tetragonal Be2NaRbP2 (space group P4mm) by DD-RSH-CAM => calculated band gap 1.64 eV
orthorhombic dipalladium silicide (Pd2Si) (space group Immm) by r2SCAN+D3(BJ) => resistivity times mean free path, ρλ (in the basal plane) 7.630 10⁻¹⁶ Ω m², resistivity times mean free path, ρλ (along c) 13.21 10⁻¹⁶ Ω m²
orthorhombic AuRb2Cl (space group Cmcm), +2.4% uniaxial strain along [010] by DFT (PBEsol) => energy relative to the unstrained cell 1.323 meV/atom, uniaxial stress, positive in tension 0.478 GPa
orthorhombic NbTa2AsP2 (space group Amm2) by r2SCAN+SOC => density of states within about 0.2 eV of the Fermi level 0.153 states/eV per atom